Computed values

Calculations on an ordered monolayer of the thiol C18H38S (R-SH → RS* + ½ H2, R = octadecyl) on unfunctionalized RuAl(110) with r2SCAN+rVV10 on rev-vdW-DF2 geometries (remark: this kind of calculation missed its lab check; r2SCAN+rVV10's magnetism here may be an artefact) yield a molecular areal density of lowest energy per molecule (candidates 3.19, 3.99 and 5.32) of 3.99 molecules/nm². With r2SCAN+rVV10 on rev-vdW-DF2 geometries, we obtain for an ordered monolayer of the sulfonic acid C8H18O3S (R-SO3H → RSO3* + H*, R = octyl, H* on a surface anion) on unfunctionalized AlN(10-10) (remark: this kind of calculation missed its lab check) a molecular areal density of lowest energy per molecule (candidates 2.59, 3.24 and 4.32) of 3.24 molecules/nm². With BEEF-vdW on rev-vdW-DF2 geometries, we obtain for an ordered monolayer of the thiol C4H10S (R-SH → RS* + ½ H2, R = butyl) on unfunctionalized NiAl(110) (remark: this kind of calculation missed its lab check) a coverage Γ with the lowest energy per adsorbed molecule (3.46 or 4.33) of 4.33 molecules/nm². Calculations on an ordered monolayer of the sulfonic acid C10H5F17O3S (R-SO3H → RSO3* + H*, R = 1H,1H,2H,2H-perfluorodecyl, H* on a surface anion) on clean anatase TiO2(101) surface with optB88-vdW on rev-vdW-DF2 geometries (remark: this kind of calculation missed its lab check) yield a molecular areal density of lowest energy per molecule (candidates 2.07, 2.58 and 3.45) of 2.58 molecules/nm². With optB88-vdW on rev-vdW-DF2 geometries, we obtain for an ordered monolayer of the carboxylic acid C8H8O2 (R-COOH → RCOO* + ½ H2, R = benzyl) on pristine (110) facet of W (remark: this kind of calculation missed its lab check; at one density or more, a carboxylate has bent over, and binds through its carbon too) a molecular areal density of lowest energy per molecule (candidates 3.54, 4.04 and 4.72) of 3.54 molecules/nm². With r2SCAN+rVV10 on rev-vdW-DF2 geometries, we obtain for an ordered monolayer of the aminosilane C12H29NSi (O-H* + R-SiMe2(NMe2) → O-SiMe2R* + HNMe2, R = octyl) on hydroxylated wurtzite ZnO(0001), with 5.6 bridging OH per nm² (remark: this kind of calculation missed its lab check; the polar slab has an unscreened field) a coverage Γ with the lowest energy per adsorbed molecule (2.22 or 2.77) of 2.22 molecules/nm². Calculations on an ordered monolayer of the sulfonic acid C4H10O3S (R-SO3H → RSO3* + ½ H2, R = butyl) on pristine (110) facet of Ta with optB88-vdW on rev-vdW-DF2 geometries (remark: this kind of calculation missed its lab check) yield a molecular areal density of lowest energy per molecule (candidates 3.72, 4.35 and 5.21) of 3.72 molecules/nm². Calculations on an ordered monolayer of the thiol C18H38S (R-SH → RS* + ½ H2, R = octadecyl) on pristine (0001) facet of Re with optB88-vdW on rev-vdW-DF2 geometries (remark: this kind of calculation missed its lab check) yield a molecular areal density of lowest energy per molecule (candidates 3.81, 4.36 and 5.08) of 4.36 molecules/nm². Calculations on an ordered monolayer of the amine C10H6F17N (R-NH2 → RNH2*, R = 1H,1H,2H,2H-perfluorodecyl) on pristine (0001) facet of Ru with r2SCAN+rVV10 on rev-vdW-DF2 geometries (remark: this kind of calculation missed its lab check) yield a molecular areal density of lowest energy per molecule (candidates 2.27, 2.65 and 3.17) of 2.27 molecules/nm². With BEEF-vdW on rev-vdW-DF2 geometries, we obtain for an ordered monolayer of the aminosilane C10H12F5NSi (O-H* + R-SiMe2(NMe2) → O-SiMe2R* + HNMe2, R = pentafluorophenyl) on α-quartz SiO2(0001) with 9.7 geminal silanols per nm² (remark: this kind of calculation missed its lab check; at one density or more, includes a rearrangement of the surface) a molecular areal density of lowest energy per molecule (candidates 1.95, 2.44 and 3.25) of 1.95 molecules/nm². With rev-vdW-DF2, we obtain for an ordered monolayer of the carboxylic acid C7HF5O2 (R-COOH → RCOO* + ½ H2, R = pentafluorophenyl) on pristine (111) facet of Al (remark: this kind of calculation missed its lab check) a molecular areal density of lowest energy per molecule (candidates 2.9, 3.63 and 4.15) of 4.15 molecules/nm². With r2SCAN+rVV10 on rev-vdW-DF2 geometries, we obtain for an ordered monolayer of the thiol C12H26S (R-SH → RS* + ½ H2, R = dodecyl) on pristine (111) facet of Ni (remark: this kind of calculation missed its lab check; at one density or more, not fully relaxed) a molecular areal density of lowest energy per molecule (candidates 3.85, 4.81 and 5.5) of 5.50 molecules/nm². Calculations on an ordered monolayer of the alcohol C18H38O (R-OH → RO* + H*, R = octadecyl, H* on a surface anion) on unfunctionalized GaN(10-10) with rev-vdW-DF2 (remark: this kind of calculation missed its lab check) yield a molecular areal density of lowest energy per molecule (candidates 2.43, 3.04 and 4.06) of 4.06 molecules/nm². With r2SCAN+rVV10 on rev-vdW-DF2 geometries, we obtain for an ordered monolayer of the thiol C6H6S (R-SH → RS* + ½ H2, R = phenyl) on bare Pd(111) (remark: this kind of calculation missed its lab check; r2SCAN+rVV10's magnetism here may be an artefact) a molecular areal density of lowest energy per molecule (candidates 3.81, 4.36 and 5.09) of 3.81 molecules/nm². With rev-vdW-DF2, we obtain for an ordered monolayer of the sulfonic acid C8H18O3S (R-SO3H → RSO3* + H*, R = octyl, H* on a surface anion) on clean β-Ga2O3(010) (remark: this kind of calculation missed its lab check) a molecular areal density of lowest energy per molecule (candidates 1.46, 2.91 and 4.37) of 1.46 molecules/nm². With r2SCAN+rVV10 on rev-vdW-DF2 geometries, we obtain for an ordered monolayer of the alcohol C12H26O (R-OH → RO* + H*, R = dodecyl, H* on a surface anion) on bare tetragonal SrTiO3(001), TiO2-ended (remark: this kind of calculation missed its lab check; at one density or more, protons moved, so the layer isn't quite the equation's product) a coverage Γ with the lowest energy per adsorbed molecule (3.3 or 4.95) of 3.30 molecules/nm².